Within r2SCAN, orthorhombic Ag2ScF5 (Pnma, No. 62) is found to have a NN Sc–F separation of 2.02 Å and a NN Ag–F separation of 2.42 Å.